{"formula": "tetragonal Co2PdFe4", "sg": "I4mm, no. 107", "case": "-1.6% biaxial strain in the (110) plane", "xc": "hybrid DFT (HSE06)", "magnetic moment per atom [Bohr magnetons per atom]": 2.3}
{"formula": "orthorhombic Co5Ni3Pd2", "sg": "Amm2, no. 38", "xc": "hybrid DFT (HSE06)", "magnetic moment per atom [Bohr magnetons per atom]": 1.3}
{"formula": "HfZrTi2V2Ru2", "sg": "P-4m2", "xc": "rVV10", "remark": "not the ground state", "magnetic moment per atom [Bohr magnetons per atom]": 0.5}
{"formula": "trigonal RuIrCo", "sg": "P3m1, no. 156", "case": "at 12 GPa", "xc": "optB88-vdW", "magnetic moment per atom [Bohr magnetons per atom]": 0.4}
{"formula": "monoclinic Mn5B2", "sg": "C2/c, no. 15", "case": "+3% uniaxial strain along [010]", "xc": "DFT (r2SCAN)", "magnetic moment per atom [Bohr magnetons per atom]": 2.2}
{"formula": "orthorhombic KMn2Cl7", "sg": "Cmmm, no. 65", "xc": "DFT (PBEsol)", "remark": "not the ground state", "magnetic moment per atom [Bohr magnetons per atom]": 0.8}
{"formula": "K2PtCl6-type Rb2MoBr6", "xc": "DFT (PBEsol)", "magnetic moment per atom [Bohr magnetons per atom]": 0.2}
{"formula": "rhombohedral NiGeO3", "sg": "R-3, no. 148", "case": "R-3 order with 25% unlike pairs", "xc": "DFT (PBEsol)", "magnetic moment per atom [Bohr magnetons per atom]": 0.4}
{"formula": "orthorhombic Ta3FePt", "sg": "Cmme, no. 67", "xc": "hybrid DFT (HSE06)", "magnetic moment per atom [Bohr magnetons per atom]": 0.5}
{"formula": "monoclinic CoRu5Sn6", "sg": "C2/m, no. 12", "case": "+1.2% biaxial strain in the (001) plane", "xc": "DFT-LDA", "magnetic moment per atom [Bohr magnetons per atom]": 0.1}
{"formula": "cubic Ti6In2C", "sg": "Fm-3m, no. 225", "xc": "LAK", "magnetic moment per atom [Bohr magnetons per atom]": 0.6}
{"formula": "orthorhombic Mn2Co3NiAu2N", "sg": "Fmm2, no. 42", "case": "-2.25% biaxial strain in the (001) plane, other dimensions held", "xc": "DFT (PBEsol)", "magnetic moment per atom [Bohr magnetons per atom]": 1.1}